Simulation summary

When a 2D slab of PtSe2 is calculated with r²SCAN, the ionization potential is 6.00 eV.